formula	space group	case	functional	remark	result	measured
rhombohedral ScRu$_{2}$CoGa$_{4}$	R$\bar{3}$m	-	HSE06	-	theoretical E$_{gap}$ 0.00 eV	-
IrCo3Te8	C2/m	sheet, 1 layer	SevenNet-l3i5 (machine-learned potential)	doubtful: it includes the strain energy of another functional's geometry	formation energy per atom -0.16 eV atom⁻¹	-
orthorhombic Ag$_{3}$Sn (100) surface	Imm2	7.8 Å film	r²SCAN	-	E$_{vac}$ − E$_{F}$ 4.08 eV	-
tetragonal Sr$_{2}$CaCu$_{2}$	P4/mbm	neutral $\mathrm{B_{i}}$, 30-atom cell, from the pure elements	r²SCAN	-	defect formation enthalpy ΔH$_{f}$ 0.93 eV	-
Y3Sc2AlN6	C2/m	(010) surface, 4.9 Å film	HISS	doubtful: it includes the strain energy of another functional's geometry	surface energy 2.98 J m-2	-
rhombohedral ordered In$_{0.5}$Ga$_{0.5}$O (11$\bar{2}$0) surface	R$\bar{3}$m	9.0 Å film	PBEsol	-	surface energy 1.25 J m-2	-
monoclinic ZnWO$_{4}$ (001) surface	P2$_{1}$/c	10.3 Å film	r²SCAN	-	conduction band minimum below the vacuum level 4.88 eV	-
wurtzite AlN	P63mc	Ni substituting for Al, 1 in 36	PBEsol	doubtful	theoretical widest gap in the density of states around E$_{F}$ 2.387 eV	undoped AlN (P63mc): band gap = 5.9 eV
trigonal MgCdZn$_{4}$O$_{6}$	P3	$\mathrm{Ga_{Zn}}$ (site 1 of 2), 1 in 12	r²SCAN	-	theoretical widest gap in the density of states around E$_{F}$ 1.314 eV; theoretical highest occupied to lowest unoccupied eigenvalue gap 0.000 eV	-
monoclinic Sn$_{3}$Cl$_{8}$	P2$_{1}$/c	-	r²SCAN	doubtful: it includes the strain energy of another functional's geometry	formation energy per atom -1.11 eV atom⁻¹	-
orthorhombic GaAlNAs (100) surface	Pmn2$_{1}$	8.7 Å film	HSE06	-	theoretical E$_{gap}$ 1.93 eV	-
HfTa2Pt2S10	P-1	neutral Pt interstitial, 30-atom cell, from the pure elements	HSE06+D3(BJ)	doubtful: it includes the strain energy of another functional's geometry	defect formation enthalpy ΔH$_{f}$ 0.53 eV	-
hexagonal CsSmS$_{2}$	P6$_{3}$/mmc	$\mathrm{Se_{S}}$, 25% Se	PBEsol	-	density of states N(E) averaged over approximately E$_{F}$ ± 0.4 eV 1.847 states/eV per atom; spin polarization near the Fermi level 99.41 %; net spin magnetization integrated over the cell 10 Bohr magnetons; highest spin magnetic moment among all atomic sites 5.259 Bohr magnetons	-
tetragonal TiVW (100) surface	P4/nmm	9.3 Å film	LDA	-	theoretical E$_{gap}$ 0.00 eV	-
orthorhombic V$_{5}$Ni	Cmmm	-	r2SCAN+rVV10	-	density of states N(E) averaged over approximately E$_{F}$ ± 0.4 eV 1.157 states/eV per atom	-
trigonal ScHfN	P3m1	neutral $\mathrm{Hf_{Sc}}$, 27-atom cell	PBEsol	-	density of states N(E) averaged over approximately E$_{F}$ ± 0.4 eV 0.711 states/eV per atom	-
tetragonal ordered Mg$_{0.5}$Zn$_{0.5}$Pd	P4/mmm	-	vdW-DF3-opt1	-	density of states N(E) averaged over approximately E$_{F}$ ± 0.2 eV 0.268 states/eV per atom; ⟨v$_{F}$⟩ 9.131 10⁵ m/s	-
cubic UGe$_{3}$ (111) surface	Pm$\bar{3}$m	4.8 Å film	PBEsol	-	surface energy 1.51 J m-2	-
YCuS2	P21/c	Zr substituting for Y, 1 in 8	HSE06	-	theoretical widest gap in the density of states around E$_{F}$ 1.319 eV; theoretical highest occupied to lowest unoccupied eigenvalue gap 0.815 eV; net spin magnetization integrated over the cell 1 Bohr magnetons; highest spin magnetic moment among all atomic sites 0.599 Bohr magnetons	-
In4AlAs3Sb2	Cm	(010) surface, 8.7 Å film	HSE06	-	conduction band minimum below the vacuum level 3.69 eV	-
cubic MgRhNiIn	F$\bar{4}$3m	-	PBEsol	-	frequency of the lowest Γ-point optical mode (negative values denote imaginary frequencies) 146.8 cm-1	-
cubic Fe$_{2}$Al$_{3}$Si	Fd$\bar{3}$m	$\mathrm{In_{Fe}}$, 1 in 8	r²SCAN	doubtful	substitutional energy 3.18 eV	-
Ti7Rh	Immm	(010) surface, 11.2 Å film	LDA	-	E$_{vac}$ − E$_{F}$ 3.94 eV	-
tetragonal K$_{3}$In$_{2}$Br$_{5}$ (110) surface	I4/mmm	13.0 Å film	r²SCAN	-	surface energy 0.09 J m-2	-